Computed values

| formula | functional | remark | segregation energy from its most stable site in bulk Rh (negative if bound) [eV] |
|---|---|---|---|
| B diffusion along the Σ3(112)[1-10] symmetric tilt GB in fcc Rh | DFT (PBEsol) | the same calculation in r2SCAN missed its lab check | -1.25 |